Simulation summary

tetragonal FeCo<sub>2</sub>Ni (No. 119) / DFT-PBEsol / orbital moment of the most magnetic element: 0.049 μB
B2 CoFe, +1.6% strain along [001], no Poisson relaxation / DFT-PBEsol / orbital moment of the most magnetic element: 0.056 μB / energy relative to the unstrained cell: 2.233 meV/atom / uniaxial stress, positive in tension: 4.615 GPa
tetragonal FeNiAg<sub>2</sub> (No. 99), at the lattice parameters of FeNiCu<sub>2</sub> / DFT-PBEsol / orbital moment of the most magnetic element: 0.047 μB
orthorhombic TaCoIrNi (No. 47) / DFT-PBEsol / orbital moment of the most magnetic element: 0.042 μB / shear modulus (Hill average): 148.0 GPa / Young's modulus (Hill average): 378.2 GPa / Poisson's ratio (Hill average): 0.278 / longitudinal speed of sound in a polycrystal: 5.502 km/s / transverse speed of sound in a polycrystal: 3.051 km/s
RhCo2Ni (Pmm2), +1.5% biaxial strain in the (001) plane, other dimensions held / DFT-PBEsol / orbital moment of the most magnetic element: 0.078 μB / energy relative to the unstrained cell: 8.008 meV/atom / mean in-plane stress, positive in tension: 7.731 GPa
full-Heusler MnFe<sub>2</sub>Si, (001) in-plane biaxial strain of -2% / DFT-PBEsol / orbital moment of the most magnetic element: 0.010 μB / energy relative to the unstrained cell: 2.280 meV/atom / mean in-plane stress, positive in tension: -2.812 GPa
cubic CrRh<sub>3</sub> (No. 221) / DFT (LDA) / orbital moment of the most magnetic element: -0.008 μB
tetragonal Mn<sub>6</sub>GaGe (No. 123) / rVV10 (remark: not the ground state) / orbital moment of the most magnetic element: 0.021 μB / Poisson's ratio (Hill average): 0.345 / longitudinal speed of sound in a polycrystal: 5.608 km/s / transverse speed of sound in a polycrystal: 2.726 km/s / elastic Debye temperature: 395.7 K
cubic MnRuRhGe (No. 216), (001) in-plane biaxial strain of -2% / DFT-PBEsol / orbital moment of the most magnetic element: 0.032 μB / energy relative to the unstrained cell: 10.08 meV/atom / mean in-plane stress, positive in tension: -6.086 GPa
L10 FeNi (No. 123) / DFT (LDA) / orbital moment of the most magnetic element: 0.067 μB
Mn2FeAs (F-43m), +1% biaxial strain in the (110) plane / DFT-PBEsol / orbital moment of the most magnetic element: 0.015 μB / energy relative to the unstrained cell: 2.566 meV/atom / mean in-plane stress, positive in tension: 3.667 GPa
tetragonal HfFeBC (No. 129) / DFT-PBEsol (remark: not the ground state) / orbital moment of the most magnetic element: 0.045 μB / Poisson's ratio (Hill average): 0.281 / longitudinal speed of sound in a polycrystal: 6.380 km/s / transverse speed of sound in a polycrystal: 3.520 km/s / elastic Debye temperature: 536.8 K
Mn2AlZn (P4/mmm) / DFT-PBEsol / orbital moment of the most magnetic element: 0.025 μB
Fe9Co2Ni (P4/mmm) / DFT (LDA) / orbital moment of the most magnetic element: 0.053 μB / Poisson's ratio (Hill average): 0.310 / longitudinal speed of sound in a polycrystal: 6.409 km/s / transverse speed of sound in a polycrystal: 3.363 km/s / elastic Debye temperature: 510.4 K
tetragonal Fe<sub>5</sub>GaSi<sub>2</sub> (No. 139) / DFT (LDA) / orbital moment of the most magnetic element: 0.011 μB / Poisson's ratio (Hill average): 0.267 / longitudinal speed of sound in a polycrystal: 7.581 km/s / transverse speed of sound in a polycrystal: 4.277 km/s / elastic Debye temperature: 651.2 K
cubic Co<sub>3</sub>Ga (No. 221), (001) in-plane biaxial strain of +1% / DFT-PBEsol / orbital moment of the most magnetic element: 0.085 μB / energy relative to the unstrained cell: 0.643 meV/atom / mean in-plane stress, positive in tension: 0.830 GPa